Q: What does r²SCAN give for HfTiN2O (Cm)?
A: The calculated E<sub>g</sub> (direct) is 2.070 eV.

Task: estimate the WC result for SnF<sub>2</sub> (P4<sub>1</sub>2<sub>1</sub>2, tetragonal) (under uniaxial strain of +1.6% in the [100] direction, other dimensions fixed).
Answer: calculated bandgap energy 3.26 eV

Task: estimate the GGA-PBEsol result for beta-Co.
Answer: net magnetization 1.61 μ_B/atom
Experiment gives Co (Fm-3m) a saturation moment per atom of 1.7 μB (close-packed cubic).

Q: What does GGA-PBEsol give for Pb<sub>3</sub>Si (R3m, rhombohedral)?
A: The volume per atom is 35.4 A^3/atom.

Q: What does LDA give for CsMn<sub>2</sub>P<sub>2</sub> (I4/mmm, tetragonal) (-0.8% (001) biaxial strain)?
A: The calculated bandgap energy is 0.00 eV.

Task: estimate the GGA-PBEsol result for HfZrGe<sub>2</sub>O<sub>8</sub> (P422, tetragonal) (ε<sub>biax</sub> = +2.4% in the (001) plane, all other strains zero).
Answer: calculated E<sub>g</sub> (direct) 3.428 eV

Q: What does rev-vdW-DF2 give for NbPBr (P3m1, trigonal)?
A: The density of states within about 0.2 eV of the Fermi energy is 1.211 states/eV per atom.

Q: What does GGA-PBE give for ilmenite CdSnO3 (R-3) (remark: doubtful)?
A: The hole eff. mass (directional harmonic avg.) is 2.571 m_0.